orthorhombic MoPt5 (space group #65), (010) surface plane, film 5.9 angstroms in thickness / r2SCAN / ⟨dNN⟩ 2.701 Å / vertical distance between the film's topmost and bottommost nuclei 3.730 Å / shortest interatomic distance 2.701 Å
tetragonal Ca2Pd2Sr (space group #127), (100) surface plane, film 3.9 angstroms in thickness / r2SCAN / ⟨dNN⟩ 2.756 Å / vertical distance between the film's topmost and bottommost nuclei 3.360 Å / shortest interatomic distance 2.561 Å
cubic CuTe8V4 (space group #216), (001) surface plane, film 16.1 angstroms in thickness / r2SCAN / ⟨dNN⟩ 2.615 Å / vertical distance between the film's topmost and bottommost nuclei 14.04 Å / shortest interatomic distance 2.563 Å
YbCu2Si2, (100) film, about 8 Å thick, with Pt for the outermost Cu / PBEsol / ⟨dNN⟩ 2.464 Å / thickness between the outermost atoms 6.577 Å / substituent–host nearest-neighbor distance in the film 2.333 Å
cubic CrMo (space group #227), (111) surface plane, film 13.8 angstroms in thickness / PBEsol / ⟨dNN⟩ 2.455 Å / vertical distance between the film's topmost and bottommost nuclei 12.19 Å / shortest interatomic distance 2.202 Å
V4Al5 (space group I4/mmm), (001) surface, 5.3 Å film / r2SCAN / ⟨dNN⟩ 2.596 Å / vertical distance between the film's topmost and bottommost nuclei 3.892 Å / shortest interatomic distance 2.467 Å
LiO3 (space group Imm2), (010) surface, 9.9 Å film / r2SCAN / ⟨dNN⟩ 1.498 Å / vertical distance between the film's topmost and bottommost nuclei 9.487 Å / shortest interatomic distance 1.304 Å
orthorhombic AlAsGaSb (space group #25), (100) surface plane, film 14.6 angstroms in thickness / HSE06 / ⟨dNN⟩ 2.523 Å / vertical distance between the film's topmost and bottommost nuclei 13.34 Å / shortest interatomic distance 2.432 Å
GaHf2Nb, (110)-oriented slab, approximately 7 Å thick, with In on the outermost Ga sites / PBEsol / ⟨dNN⟩ 2.852 Å / thickness between the outermost atoms 5.883 Å / substituent–host nearest-neighbor distance in the film 2.959 Å
orthorhombic ordered MoS1.5Te0.5 (space group #26), ultrathin sheet, 2 monolayers / r2SCAN+rVV10 / ⟨dNN⟩ 2.452 Å / thickness between the outermost atoms 10.11 Å / mean interlayer distance 6.622 Å
hexagonal SSeTlY (space group #186), (11-20) surface plane, film 10.1 angstroms in thickness / HSE06 / ⟨dNN⟩ 2.785 Å / vertical distance between the film's topmost and bottommost nuclei 9.570 Å / shortest interatomic distance 2.578 Å
orthorhombic AuMgSr (space group #62), (001) surface plane, film 4.5 angstroms in thickness / r2SCAN / ⟨dNN⟩ 2.832 Å / vertical distance between the film's topmost and bottommost nuclei 3.195 Å / shortest interatomic distance 2.695 Å